Simulation summary

ZnHgMgS3 (Imm2, No. 44) by HSE06 -> cell parameter a 4.000 Å, b lattice parameter 4.006 Å, unit-cell edge length c 17.04 Å, theoretical density 4.701 g/cc, mean NN distance 2.424 Å, shortest nearest-neighbor distance 2.373 Å
δ-Al3Pd2, Ag atom occupying a Pd lattice site, dopant: Ag, 8.33% by r²SCAN -> cell parameter a 4.219 Å, unit-cell edge length c 5.194 Å, average distance from the dopant site to its 11 nearest neighbors 2.741 Å, volumetric strain based on volume per atom 0.765 %
Ag2BaSiSe2Te2 (C2, No. 5) by r²SCAN -> cell parameter a 10.16 Å, b lattice parameter 8.555 Å, unit-cell edge length c 7.279 Å
SnAg4La5 (P4/mmm, No. 123) by r²SCAN -> cell parameter a 3.833 Å, unit-cell edge length c 19.31 Å, theoretical density 7.286 g/cc, mean NN distance 3.310 Å, shortest nearest-neighbor distance 3.261 Å